MgZnO2 (Pmc21) with Mo on 6.25% of the Zn sites (1.3×10²¹ cm⁻³), ordered alloy, periodic array of neutral dopants, at the undoped r2SCAN lattice, site symmetry 1, no spin-orbit coupling by TASK on r2SCAN geometries (remark: not checked against measurements; another form is close in energy, and other methods may prefer it) → mean position of the majority-spin Mo d resonance in the conduction band with respect to the valence band top 4.54 eV, bottom of the Mo d level in the majority-spin channel of the conduction band, relative to the valence band maximum 4.40 eV, top of the spin-majority Mo d-derived band in the CB, measured from the VBM 4.67 eV, filling of the majority-spin molybdenum d level in the conduction band 0.0 %, molybdenum share of the majority-spin Mo d band in the conduction band 61 %